Simulation summary

- CaIr3B2 [No. 191]: r²SCAN mean atomic volume 13.3 Å3/atom
- CaY2Cu3Si3 [Amm2]: r²SCAN E_f -0.58 eV atom⁻¹
- BaGeO3(11-23) surface [No. 148]: r2SCAN+rVV10 semilocal ionization energy 6.63 eV, electron affinity χ from a semilocal functional 2.76 eV
- P2O5 [Fdd2]: r²SCAN clamped-ion permittivity ε_∞ computed with the r2SCAN functional 2.43
- Ba2FeCrO8 [No. 11], V_O×, O-rich: r2SCAN+U formation energy 1.05 eV
- CdS/GaAs (anion first, ε = +0.8% in GaAs): VASP (LAK) (remark: positive if it keeps its carrier in the second material) valence-band offset ΔE_v 0.924 eV, conduction band edge discontinuity at the interface -0.242 eV
- H3CO–Si(O)(O)–Si–OH surface dimer under +2% strain: GGA-PBE combined strain and steric hindrance energy 0.64 eV per dimer, ionisation energy 4.01 eV
- CsLiWO4 [No. 159]: r²SCAN net magnetic moment μ 0.00 Bohr magnetons per atom
- SiO2: α-quartz with 3 C and 1 H added, and 3 Si removed, in charge state +1, structure c84de7: our DFT code (PBEsol) energy difference ΔE with respect to the starting configuration -9.79 eV
- Y2Cu2In [No. 127]: r²SCAN mean atomic volume 21.1 Å3/atom
- defect chalcopyrite HgIn2Se4: r²SCAN net magnetic moment μ 0.00 Bohr magnetons per atom
- Si:As (20 nm, 5×10²⁰ cm⁻³) on Si:B (1×10¹⁸ cm⁻³) annealed for 0.003 s at 1250 °C with 5× interstitials: VASP (LDA) electrical sheet resistance 257 Ω/sq, active dopant concentration at the surface 27.9 10¹⁹ cm⁻³